formula, space group, system, theory, remark, result
α-quartz SiO₂, P3₂21, "nearest-neighbor Zr(Si)–V(Si) pair, in its lowest form at each charge", HSE, the supercell may bias an open shell's anisotropy; depends on the cell's size; not checked against measurements, thermodynamic transition level ε(0/-1) relative to the valence band maximum at a hydrostatic volumetric strain of -1.5% 2.523 eV; thermodynamic transition level ε(0/-1) relative to the valence band maximum at a hydrostatic volumetric strain of +1.5% 2.510 eV; (0/-1) charge transition level above the VBM at -2% biaxial strain in the (001) plane 2.428 eV; ε(0/-1) − E_VBM for the lowest-energy orientation under [100] uniaxial stress at -1% strain 2.384 eV; ε(0/-1) − E_VBM for the lowest-energy orientation under [100] uniaxial stress at +1% strain 2.490 eV
"Ir(111), with a quarter layer of O in fcc hollows (2×2)", -, "band of the bend of CH bonded to two C and Ru (mixed with the bend of CH bonded to two C and Ir; the 3rd highest in wavenumber of 6 such; 3 modes per cell) at the reacting site after the step RuCp2 → Ru(C5H5)* + C5H5*, 1.0 nm² cell", r2SCAN+rVV10, not checked against measurements; the product may have lower forms, IIR per cell (E ⊥ surface) 0.4 km/mol
HfF4(100) with one added HfF4 unit, -, "ligand transfer F* + Hhfac → hfac* + HF, which hands hfac to the added Hf atom (originally bonded to 6 F), 1.52 nm² cell", ωB97M-V//r2SCAN+rVV10, not checked against measurements; the product has a lower form, "ΔE_reaction, most strongly bound state found to noninteracting products 1.19 eV"
free-standing (100) slab of polar orthorhombic (Pca21) HfO₂ with 6 cation layers, -, "polar axis c, with 2 HCl taken up on each face per 25 Å² cell", one-shot HSE06 on r2SCAN+rVV10 orbitals and geometries, not checked against measurements; the bare film is only metastable, [E(slab + n HCl) − E(bare slab) − n E(HCl)]/n -1.138 eV
4H-SiC, -, "nearest-neighbor Ti(Si)–Hᵢ pair, 4H polytype, charge +1, on the Si site with 4 C at 1.88 to 1.89 Å, atom: Si with 4 C at 1.84 to 1.98 Å and 1 Ti at 2.57 Å, 2.6 Å from the defect", PBEsol ΔSCF on r2SCAN geometries, such values missed their lab check; the frozen core may make Si's shifts 10 to 20% too large, Si 2p XPS chemical shift vs. the equivalent site in the defect-free crystal 0.59 eV; Si 2p BE shift referenced to the mean over Si sites in the pristine host 0.61 eV
amorphous indium-gallium oxide (1:2 In:Ga), -, "O atom (bonded to 1 In and 2 Ga; 3.03 Å from the defect) at an O vacancy (charge +2; the missing O was bonded to 3 Ga; nearest metals Ga at 2.1 Å, Ga at 2.4 Å, Ga at 2.5 Å, In at 3.2 Å and Ga at 3.3 Å)", r²SCAN, "not checked against measurements; a learned potential made the glass; without the cell's charged background, about 0.2 eV higher per unit of positive charge; with the core hole its sign may differ", "initial-state O 1s core-level binding energy shift relative to the O average in the defect-free film 0.26 eV; O 1s BE shift (initial state only, same atom, defective minus pristine) 0.01 eV"
2H-stacked MoS₂ (P63/mmc) in which nitrogen substitutes for 2.08% of the sulfur atoms (impurity density 7.7×10²⁰ cm⁻³), -, "bulk layered crystal, periodic array of neutral dopants, at the undoped r2SCAN+rVV10 lattice", r2SCAN on r2SCAN+rVV10 geometries, not checked against measurements, change in the Fermi level's distance below the VBM on including SOC (rigid bands of the undoped host holding as many holes) 0.000 eV
amorphous indium gallium zinc oxide with an atomic ratio of In:Ga:Zn = 4:1:1, -, hydroxyl's O at interstitial H (charge -1; with two electrons trapped on metals), HSE06 ΔSCF on r2SCAN geometries, "a learned potential made the glass; without the cell's charged background, about 0.2 eV higher per unit of positive charge; some sites may ionize in a larger cell; some sites aren't minima in HSE06; most sites include a lasting rearrangement of the glass; most sites are probably less stable than at charge +1", "O 1s XPS binding-energy shift from the element's mean in the defect-free film (30-site average) 1.20 eV; O 1s chemical shift with respect to the average O 1s binding energy in the defect-free film, lowest of 30 sites 0.40 eV; O 1s chemical shift with respect to the average O 1s binding energy in the defect-free film, highest of 30 sites 2.78 eV; ΔEB(O 1s) relative to the O average in the defect-free film (mean of the 7 sites coordinated to 2 In) 0.92 eV; O 1s core-level binding energy shift relative to the O average in the defect-free film, averaged over the 7 sites bonded to 2 In and 1 Zn 1.17 eV; ΔEB(O 1s) relative to the O average in the defect-free film (mean of the 7 sites coordinated to 3 In) 1.25 eV"
β-Si₃N₄(0001) bearing 6.0 NH₂ groups and 6.0 NH groups per nm², -, "reaction N-H* + Cu(acac)2 → N-Cu(acac)* + Hacac (first ligand exchange), 1.50 nm² cell", r2SCAN+rVV10, the saddle covers only a later part of the step, "TS distance between the H and O atoms that become bonded 0.99 angstrom; TS distance between the Cu and N atoms that become bonded 1.96 angstrom; d(N–H) at the TS (bond cleaved) 2.14 angstrom; transition-state interatomic distance of the Cu–O bond broken in the reaction, smaller of two values 2.68 angstrom; TS bond length of the longer of the two Cu–O bonds that are cleaved 3.86 angstrom; lower bound on ν_imag at the transition state 39 cm⁻¹"
amorphous In-Ga oxide (In:Ga = 2:1), -, "O atom (bonded to 4 In at 2.16 to 2.31 Å), defect-free, quenched sample 3", HSE06 on r2SCAN geometries, such values missed their lab check; a learned potential made the glass, C_Q (e²qQ/h) of ¹⁷O -2.58 MHz
tetragonal ZrSiO₄, I4₁/amd, "nearest-neighbor P(Si)–Y(Zr) pair, charge +1, spin 1/2, about Cs symmetry, nucleus: Zr with 8 O at 2.06 to 2.28 Å, 2.28 Å from the atom with the most spin", DD-PBE0 on HSE06 geometries, -, quadrupole interaction constant eQV_zz/h for zirconium-91 -25.1 MHz; N↑ − N↓ in the atom's Voronoi cell -0.009 electrons
"NO adsorbate on Ni₂Al₃(101̄1), Al-terminated", -, -, RPBE//rev-vdW-DF2, the same calculation in rev-vdW-DF2 missed its lab check on binding energies, "harmonic ΔG_ads at 200 °C, 10 Pa -2.03 eV; harmonic ΔG_ads at 300 °C, 10 Pa -1.76 eV; harmonic ΔG_ads at 400 °C, 10 Pa -1.50 eV"
reactant adduct in the vapor-phase protolysis step ScBr₂I + HI → ScBrI₂ + HBr, -, singlet, ωB97M-V//ωB97X-D3(BJ), not checked against measurements, ΔH_298 with respect to the isolated reactants -55.7 kJ/mol
hexagonal AlV₂C, P6₃/mmc, "chlorine trapped by the vanadium vacancy, Cl next to 3 V, one Al atom moved from its own site to a site of V, including the vacancy's formation, Cl taken from Cl2 gas, removed V referred to the pure element", r2SCAN+rVV10 on rescaled r2SCAN geometries, not checked against measurements, solution energy E_sol excluding zero-point energy 3.33 eV; energy of dissolution (r2SCAN ZPVE included) 3.37 eV
2×1-reconstructed (100) face of silicon with each row consisting of identically oriented OH–Si–Si–H dimers, -, "band of the twist of CH2 bonded to C and N (the higher in wavenumber of 2 such; 2 modes per cell) at the reacting site after the step O-H* + Hf(NEtMe)4 → O-Hf(NEtMe)3* + HNEtMe, 1.2 nm² cell", r2SCAN+rVV10, not checked against measurements; the product may have lower forms, IIR per cell (E ⊥ surface) 6.7 km/mol
"CdTe:N (F-43m, N_N = 4.5×10²⁰ cm⁻³, 3.12% of Te sites)", -, "periodic array of neutral dopants, at the undoped r2SCAN+rVV10 lattice, no spin-orbit coupling", r²SCAN, not checked against measurements, "Fermi level depth below the valence band maximum (undoped host, rigid-band approximation, same hole concentration) 0.126 eV; N(EF) of the undoped host with rigid bands at the same hole concentration 5.4e+21 per eV per cm³"
interstitial N in the subsurface of Al/Ru-terminated RuAl(110), -, "the most weakly bound atom of an adsorbed layer of 5.3 N atoms/nm² (4 per cell), with the others left on the surface, most stable site up to 2.15 Å deep", BEEF-vdW on rescaled rev-vdW-DF2 geometries, the same calculation in rev-vdW-DF2 missed its lab check on pure metals, energy relative to the adsorbed state N* 0.99 eV
gas-phase dissociation Ti(OMe)4(AsH3)⁺ (in loosely held pieces) → Ti(OMe)4 + AsH3⁺, -, -, ωB97M-V//ωB97X-D3(BJ), not checked against measurements, E_diss at 0 K 2.66 eV
fluorinated cubic bixbyite Y₂O₃(111) (initial bridging F density 3.1 nm⁻²) at an adsorbed HF coverage of 0.5 nm⁻², -, 1.94 nm² cell, r2SCAN+rVV10, -, back bonds broken per computational cell 0
a shorted capacitor of polar (Pca21) Hf0.5Zr0.5O2 (001) between Ti(0001) electrodes, -, "8 cation planes thick, ordered alloy, hcp Ti strained to fit the film, abrupt single-domain model, polarization counted from cubic fluorite, polarized from bottom to top, with one O moved from the film's outermost layer into the electrode at the top interface, one per 79 Å², neutral cell, planes counted from the interface that the polarization points away from", r2SCAN+rVV10, not checked against measurements; the film became distorted at an interface, out-of-plane polar shift between the cation and anion sublattices at cation layer 2 0.26 angstrom; out-of-plane polar shift between the cation and anion sublattices at cation layer 3 0.27 angstrom; out-of-plane polar shift between the cation and anion sublattices at cation layer 4 0.28 angstrom; out-of-plane polar shift between the cation and anion sublattices at cation layer 5 0.28 angstrom; out-of-plane polar shift between the cation and anion sublattices at cation layer 6 0.27 angstrom; out-of-plane polar shift between the cation and anion sublattices at cation layer 7 0.18 angstrom
alpha-Al2O3, R-3c, "C on Al's site next to La on Al's site, charge +2, C1 symmetry, atom: the defect's C, with 3 O as neighbours", r²SCAN, -, largest principal self-force constant with all other atoms frozen 70.6 eV/Å²; self-force constant along the middle principal axis with the rest of the lattice frozen 67.2 eV/Å²; lowest eigenvalue of the single-atom Hessian (all other atoms frozen) 23.3 eV/Å²
adsorbate-free hexagonal La₂O₃(0001), -, "F atom (bonded to Mo, and to 2 La of the surface; one of 2 alike) of intact adsorbed MoF6, coverage 0.83 per nm²", r2SCAN ΔSCF on r2SCAN+rVV10 geometries, "its lab check passed, but had no case like this; partly dissociated, with a bond stretched by over 18%; at best metastable, as a reacted form is lower; a bond of the surface opens; a little less sure, as it converged slowly", "F 1s core-level binding energy (CLBE, from the surface's pre-adsorption vacuum level, aligned to one measured peak) 689.11 eV"
otherwise H-covered GaN(0001), -, "reaction SiH2Cl2(g) + NH2* → NH(SiH2Cl)* + HCl(g) (exchange with a surface group; the molecule's Si atom gives one of its own H atoms to the leaving group, and takes the surface's) at a surface Ga atom, H on three top atoms in four, a neighbouring Ga bears H, 1.05 nm² cell", ωB97M-V//r2SCAN+rVV10, not checked against measurements; a barrierless path may exist; a higher saddle may lie on the way; other bonds change too; the products lie above the transition state; the saddle covers only a later part of the step; the surface rearranged as it relaxed, Ea from the start of the path 1.78 eV; apparent barrier referenced to separated reactants -0.48 eV
T-phase (P42/nmc) Hf₀.₅Zr₀.₅O₂ (101) film with 6 layers of metal ions and vacuum on both sides, -, "indexed on a 3.6 × 3.6 × 5.2 Å cell, Hf and Zr in alternate planes, bare, doped with 1 N for O and 1 F for O per 45 Å² cell, dopants in the outermost cation layer", PBEsol on r2SCAN+rVV10 geometries, not checked against measurements; the doped film is only metastable, "N substitution energy, HF and NH₃ consumed and H₂O produced 0.903 eV per N; change in vacuum-level offset upon doping (face nearer the dopants minus far face) -0.21 eV"
m-ZrO₂, -, "nearest-neighbor C(O)–Ga(Zr) pair, charge 0, spin 1/2, on the O site with 3 Zr at a mean 2.09 Å, about C1 symmetry, nucleus: Ga with 3 O at 1.86 to 1.99 Å and 1 C at 1.92 Å, part of the defect, 1.92 Å from the atom with the most spin", PBEsol on HSE06 geometries, this charge is never the stable one, ⁶⁹Ga nuclear quadrupole coupling eQV_zz/h -51.8 MHz; N↑ − N↓ in the atom's Voronoi cell 0.007 electrons
B at the Σ7 (111) twist grain boundary in fcc Cu, -, "interstitial, 0.86 solute atoms per nm²", r²SCAN, the solute changed the boundary's structure, "shortest B–Cu interatomic distance 1.97 angstrom; q_Bader(B solute) -0.23 e; GB expansion along the plane normal, referenced to the clean GB 0.04 angstrom"
the aqueous cleavage of the Si-O bond of Si(OH)3-OH by HF2⁻ with NH4⁺, -, "3 further explicit waters, etchant at 1 mol/L, its parts already together, associative path", ωB97M-V/SMD//B3LYP-D4, this method missed its lab check, Gibbs free energy at 25 °C of adduct intermediate Int1 referenced to the infinitely separated reactants 29.5 kJ/mol
aqueous cleavage of the Si-N bond of Si(SiH3)(NH2)2-NHSiH3 (a cluster model of silicon-rich nitride) by HF with H3O⁺, -, "3 further explicit waters, etchant at 1 mol/L, its parts already together, associative path", r2SCAN-D4/SMD//B3LYP-D4, this method missed its lab check, "free energy of the Si–O bond-forming transition state TS1 relative to the isolated reactants at 25 °C -13.0 kJ/mol; Gibbs free energy at 25 °C of adduct intermediate Int1 referenced to the infinitely separated reactants -40.0 kJ/mol; relative Gibbs energy of transition state 3 (Si-F formation and 2 H transfers, separated reactants = 0, 25 °C) -45.2 kJ/mol"
amorphous indium-zinc oxide (1:5 In:Zn), -, "O atom (bonded to 2 In and 2 Zn; 3.40 Å from the defect) at an O vacancy holding one H (charge -1; as H on metal; the missing O was bonded to 1 In and 3 Zn; nearest metals Zn at 1.6 Å, Zn at 1.9 Å, In at 2.1 Å, Zn at 2.5 Å and Zn at 3.1 Å)", r²SCAN, "not checked against measurements; a learned potential made the glass; it may ionize in a larger cell; metals trap two of the electrons, and in HSE06 such forms are almost never as stable as charge +1; without the cell's charged background, about 0.2 eV higher per unit of positive charge; with the core hole its sign may differ", "initial-state O 1s core-level binding energy shift relative to the O average in the defect-free film 0.25 eV; O 1s BE shift (initial state only, same atom, defective minus pristine) -0.07 eV"
interstitial H near the interface of HfO2/SiO2 on Si(110), -, "3.4 Å into the Si from interface 1, the upper (110) face of Si against SiO2, bonded to 2 Si at charge +1, bonded to 1 Si at charge -1", HSE, one site in one model; its depth differs with its charge, "net spin moment, q = -1 0.00 μB; shortest bond length of the H atom, to Si, charge state -1 1.686 angstrom; IAO-based partial atomic charge on H at total charge -1 -0.25 e"
Ga solute at the Σ19 (116)/[11̄0] symmetrical tilt grain boundary of bcc Mo, -, "substituting for Mo 0.9 Å from the boundary plane, one solute atom per 0.61 nm²", r²SCAN, this method missed its lab check, impurity segregation energy with respect to the substitutional position in bulk Mo (negative = attractive) -0.90 eV
amorphous indium gallium zinc oxide with an atomic ratio of In:Ga:Zn = 2:3:1, -, "In atom (neighbours O at 2.07, 2.09, 2.19, 2.20 and 2.21 Å; nearest metal Ga at 3.22 Å; 1.98 Å from the defect) at an O vacancy (charge +2; the missing O was bonded to 1 In and 2 Ga; nearest metals Ga at 2.0 Å, In at 2.0 Å, Ga at 3.0 Å, Ga at 3.1 Å and Ga at 3.5 Å)", r2SCAN ΔSCF, "not checked against measurements; a learned potential made the glass; without the cell's charged background, about 0.2 eV higher per unit of positive charge", In 3d core-level binding energy shift relative to the In average in the defect-free film 0.41 eV